First-principles data

DFT (PBE) gives ordered CdS0.5Se0.5 in Cm, #8 (Cm ordered phase, 56% dissimilar pairs) an energy relative to the Cm order with 44% unlike pairs of -1.601 meV/atom.